DFT results

Task: estimate the r2SCAN meta-GGA result for KTlBiF<sub>6</sub> [P3].
Answer: magnetic moment 0.00 Bohr magnetons per atom

Q: What does r2SCAN meta-GGA give for SiP2N4S [P21]?
A: The calculated density is 2.82 g/cm^3, the E<sub>hull</sub> (compound itself excluded from the hull) is 51 meV/atom and the cohesive energy E<sub>c</sub> is 4.78 eV atom⁻¹.

Task: estimate the r2SCAN+U result for Ni<sub>2</sub>FeF<sub>7</sub> [C2/c].
Answer: calculated density 4.49 g/cm^3 and E<sub>hull</sub> (compound itself excluded from the hull) 28 meV/atom

Task: estimate the a learned potential, on a structure that the potential relaxed and DFT didn't result for Co<sub>7</sub>Zn [Fm-3m].
Answer: equilibrium volume V<sub>0</sub> from ML force field relaxation only (no DFT relaxation) 11.13 Å³ per atom, formation energy from a machine-learning potential on its own relaxed structure without DFT relaxation 0.038 eV atom⁻¹ and energy relative to competing phases from a machine-learning potential, on a geometry optimized with the potential but not with DFT 59 meV/atom

Q: What does r2SCAN meta-GGA give for Cs<sub>2</sub>KZrSF<sub>5</sub> [I4mm]?
A: The shear modulus G is 11 GPa and the Young's modulus is 28 GPa.

Task: estimate the G0W0 from r2SCAN result for C28H2O10N28S4 [P-1].
Answer: calculated E<sub>g</sub>,dir − E<sub>g</sub> (G0W0, no excitonic effects) 0.05 eV

Task: estimate the r2SCAN meta-GGA result for Cs<sub>35</sub>Au<sub>36</sub> [Pmm2].
Answer: calculated density 6.78 g/cm^3, E<sub>hull</sub> (compound itself excluded from the hull) 21 meV/atom, cohesive energy E<sub>c</sub> 2.42 eV atom⁻¹ and density of states at the Fermi energy 0.13 per eV per atom

Task: estimate the r2SCAN+U+rVV10 result for BiTiO<sub>3</sub> [P-1].
Answer: calculated density 7.25 g/cm^3, E<sub>hull</sub> (compound itself excluded from the hull) 40 meV/atom and density of states at the Fermi energy 0.04 per eV per atom